According to LAK on r2SCAN geometries, an O atom (bonded to 3 Ga; 3.05 Å from the defect) at interstitial H (charge +1; as a hydroxyl; nearest metals Ga at 2.5 Å, Ga at 2.6 Å, Ga at 2.6 Å, Ga at 3.2 Å and Ga at 3.3 Å) in non-crystalline Ga₂O₃ (remark: such values missed their lab check; a learned potential made the glass) has a quadrupole coupling C_Q of ¹⁷O of 4.43 MHz.
According to ωB97M-V//ωB97X-D3(BJ), the gas-phase dissociation Al(SiMe3)Cl⁺ (rearranged) → Al(SiMe3) + Cl⁺ (remark: not checked against measurements; unsure, as CCSD(T) disagrees) has a dissociation energy at 0 K of 11.33 eV.
At the r2SCAN level, monoclinic (P21/c) HfO2 with Al on 12.5% of the cation sites and compensating vacancies on 3.12% of the O sites (clamped to the polar phase's (001) plane at +2% biaxial strain, in its own lowest orientation, one quasi-random Hf28Al4O62 cell) (remark: not checked against measurements) shows a mean static permittivity (at fixed strain) of 18.3, a static permittivity normal to the film (at fixed strain, with its long axis in the film's plane and its twofold axis in the film's plane) of 20.8, a mean optical permittivity of 4.35, a lowest principal static permittivity (at fixed strain) of 15.0, a middle principal static permittivity (at fixed strain) of 18.4 and a highest principal static permittivity (at fixed strain) of 21.4.
According to r2SCAN+rVV10, wurtzite GaN with Y on 8.33% of the cation sites ((0001) film at -1% biaxial strain, one quasi-random Ga44Y4N48 cell) (remark: not checked against measurements) has a static permittivity perpendicular to c (at fixed strain) of 9.88 and a static permittivity along c (at fixed strain) of 11.34.
According to HSE06 on r2SCAN geometries, a Zn atom (bonded to 4 O; 3.42 Å from the defect) at an O vacancy holding one H (charge +1; as H on metal; the missing O was bonded to 3 Ga and 1 Zn; nearest metals Ga at 2.1 Å, Zn at 2.2 Å, Ga at 2.4 Å, Ga at 2.5 Å and Ga at 3.1 Å) in a-InGaZnO₄ at a low density of 5.53 g/cm³ (remark: such values missed their lab check; a learned potential made the glass; the structure isn't a minimum in HSE06) has a quadrupole coupling C_Q of ⁶⁷Zn of -27.7 MHz.
At the PBEsol level, vacancy-mediated Li diffusion on the Zn sublattice in ZnO (path: the lowest for long-range travel within one plane, charge -3) (remark: the pair may not be bound; not checked against measurements) shows a migration barrier of 1.02 eV.
According to harmonic transition-state theory on r2SCAN+rVV10//rev-vdW-DF2, the surface reaction CoO(CH₂CHCH₂)_ads → Co(CH₂CHCH₂)_ads + O_ads on single-crystal Co(0001) (remark: the same calculation in rev-vdW-DF2 missed its lab check on barriers) has a log10 of the forward rate constant in s⁻¹ (200 °C) of 7.6, a log10 of the forward rate constant in s⁻¹ (300 °C) of 8.5, a log10 of the forward rate constant in s⁻¹ (400 °C) of 9.1 and a log10 of the backward rate constant in s⁻¹ (300 °C, per site at unit coverages) of 11.7.
At the r2SCAN level, an excess Rh atom in non-crystalline TaC (inserted into the largest voids, then relaxed, average over sites) (remark: a learned potential made the glass) shows a Bader charge of Rh (at rest) of -0.28 e, a Bader volume of Rh (at rest) of 16.0 Å³, a magnetic moment of Rh (at rest) of 0.0 μB and a distance from Rh to its nearest atom (at rest) of 2.12 Å.